r²SCAN gives substitutional gallium on the indium site (Ga(In)) (8-fold site) in monoclinic intermetallic La3Zn8In3 (C2/m) (1 in every 6 substituted) an energy of substitution of 0.0 eV.
GGA-PBEsol gives orthorhombic KAlSTe (I2_12_12_1) a GH of 10.94 GPa, a polycrystalline Young's modulus (Hill) of 28.70 GPa, a Poisson's ratio (Voigt–Reuss–Hill average) of 0.311, a polycrystalline longitudinal elastic wave velocity vl of 3.590 km s⁻¹, a transverse elastic wave velocity in the polycrystal of 1.879 km s⁻¹ and a Debye temperature derived from elastic moduli of 200.9 K.
HSE06 gives a neutral carbon-site vacancy (V(C)) (next to 3 Hf and 3 Mo) in triclinic Hf2Mo2C3 (hafnium molybdenum carbide) (P-1) (35-atom supercell, referenced to the pure elements) (remark: doubtful: it includes the strain energy of another functional's geometry) a ΔEf of 1.9 eV.
HSE06 predicts that neutral interstitial zinc (Zn(i)) in trigonal Zn6SSe2Te3 (P3m1) (36-atom supercell, referenced to the pure elements) (remark: doubtful: it includes the strain energy of another functional's geometry) has a ΔEf of 2.1 eV.
LDA gives a (11-20) slab of hexagonal Mg4IrPtSi2 (magnesium iridium platinum silicide) (P-6m2) (thickness t = 4.2 Å) a work function of 3.8 eV.
r²SCAN gives a neutral As vacancy in GaAsS3Se (P1) (36-atom cell) a M_tot per cell of 1 μB and a largest atomic spin magnetic moment of 0.243 μB.
HSEsol predicts that a neutral tantalum-site vacancy (V(Ta)) (next to 6 Mo, 2 Nb and 6 Ta) in orthorhombic intermetallic Ta4NbMo3 (Pmmm) (32 atoms per supercell) has a mean density of states in a window of roughly ±0.4 eV centred on EF of 0.760 states/eV per atom.
PBEsol+DMFT gives substitutional strontium on the calcium site (Sr(Ca)) in tetragonal CaNiAsN (P4/nmm) (1 in every 8 substituted) a largest lasting magnetic moment of any d shell in the paramagnetic regime of 0.026 μB and a maximum equal-time d-shell moment of 0.802 μB.
HSE06 gives YTi3O6 (R3) a V/N of 11 A^3/atom.
GGA-PBEsol gives a neutral germanium-on-silicon antisite (Ge(Si)) (site 1 of 6) in monoclinic GeSi5 (C2) (48-atom host supercell, Ge-rich regime) a ΔEf of 0.0 eV.
BEEF-vdW predicts that the (101) tetragonal intermetallic La4YAu5 surface (P4/mmm) (thickness t = 14.4 Å) (remark: doubtful: it includes the strain energy of another functional's geometry) has a surface energy of 1.1 J m-2.
r2SCAN+SOC predicts that substitutional antimony on the germanium site (Sb(Ge)) in A15 Mo3Ge (Pm-3n) (1 in every 8 substituted) has a mean density of states in a window of roughly ±0.4 eV centred on EF of 0.492 states/eV per atom.
r²SCAN gives substitutional carbon on the nitrogen site (C(N)) (3-fold site) in a sheet of ditungsten trinitride (1 in every 21 substituted) an energy of substitution of 2.3 eV.
GGA-PBEsol gives a neutral iridium-on-nickel antisite (Ir(Ni)) (next to 4 Co, 4 Ir and 4 Ni) in tetragonal intermetallic MoIrCo3Ni3 (P-4m2) (32 atoms per supercell) a mean density of states in a window of roughly ±0.4 eV centred on EF of 1.306 states/eV per atom, a spin polarization near the Fermi level of -15.84 %, a M_tot per cell of 13.56 μB and a largest atomic spin magnetic moment of 0.946 μB.
r²SCAN predicts that substitutional bromine on the tellurium site (Br(Te)) (site 2 of 2) in rhombohedral KZrTe2 (potassium zirconium telluride) (R3m) (1 in every 14 substituted) has a unit-cell edge length a of 4.154 Å, a c of 25.34 Å and an atomic volume change ΔΩ/Ω0 of -0.336 %.
r²SCAN predicts that a sheet of orthorhombic CoTeMoO6 (P2_12_12) (2 layers thick) (remark: not the ground state) has a valence band maximum below the vacuum level of 6.5 eV.
GGA-PBEsol gives substitutional phosphorus on the oxygen site (P(O)) (site 3 of 3) in monoclinic NaCr3O8 (sodium chromium oxide) (C2/m) (1 in every 24 substituted) an energy of substitution of 5.0 eV.
HSE06 predicts that substitutional hafnium on the zirconium site (Hf(Zr)) in monoclinic intermetallic Mg2ZrIr3 (P2/m) (1 in every 8 substituted) (remark: doubtful: it includes the strain energy of another functional's geometry) has an energy of substitution of -0.2 eV.
r²SCAN gives the (110) tetragonal intermetallic YbAu2 surface (I4/mmm) (thickness t = 10.3 Å) a surface energy of 0.8 J m-2.
r²SCAN gives neutral interstitial iridium (Ir(i)) in trigonal intermetallic YZrIr (P31m) (27-atom supercell, referenced to the pure elements) a ΔEf of 0.8 eV.
GGA-PBEsol predicts that ZrGe2O6 (P-31m) has a B0 of 225 GPa.
r²SCAN predicts that a neutral oxygen-site vacancy (V(O)) (site 1 of 3) in βII-lithium manganese orthosilicate (32 atoms per supercell) has a M_tot per cell of 20 μB and a largest atomic spin magnetic moment of 4.213 μB.
AM05 gives a neutral Ag vacancy (5-fold site) in LaAg2Al2 (P4/nmm) (40-atom cell) a mean density of states in a window of roughly ±0.4 eV centred on EF of 0.611 states/eV per atom.
HSE06 predicts that tetragonal intermetallic In3Sn (I4/mmm) (remark: doubtful: it includes the strain energy of another functional's geometry) has a ΔHf of 0.0 eV per atom.
r2SCAN+SOC predicts that the (10-11) rhombohedral intermetallic Au2AgZn4 surface (R-3m) (thickness t = 7.4 Å) has a work function of 4.3 eV.
revPBE0 predicts that RbCsAu4P2 (F222) has a photon energy at which the absorption coefficient reaches 10 μm⁻¹ of 2.630 eV, a spectral reflectance at 589 nm of 25.30 %, an index of refraction n for 589 nm light of 3.024, an extinction coefficient κ (λ = 589 nm) of 0.000, an index of refraction n for 193 nm light of 1.493 and an extinction coefficient κ (λ = 193 nm) of 1.287.
GGA-PBEsol gives a neutral interstitial copper atom (Cu(i)) in tetragonal Rb2CdCl2Br2 (I4/mmm) (35 atoms per supercell) a calculated largest gap near EF of 1.111 eV and a calculated ε(lowest unoccupied) − ε(highest occupied) of 0.000 eV.
GGA-PBEsol gives IrRh3 (I4/mmm) a ΔHf of 0.0 eV per atom.
r²SCAN gives the (010) orthorhombic intermetallic MgPdGa surface (Pnma) (thickness t = 8.3 Å) a surface energy of 1.2 J m-2.
r2SCAN+SOC predicts that substitutional gallium on the indium site (Ga(In)) (site 2 of 5) in triclinic In5AlPSb5 (P1) (1 in every 20 substituted) (remark: doubtful: it includes the strain energy of another functional's geometry) has an energy of substitution of 0.3 eV.
PET-OMAD-S (machine-learned potential) predicts that a (111) slab of cubic Hf2Rh6C (hafnium rhodium carbide) (Fm-3m) (thickness t = 13.7 Å) has a surface energy of 2.2 J m-2.
r²SCAN gives the (0001) trigonal tellurium surface (P3_121) (thickness t = 7.9 Å) (remark: doubtful) a work function of 4.8 eV. In experiments on Te (P3121), the work function is 4.7 eV (polycrystal, preferred literature value).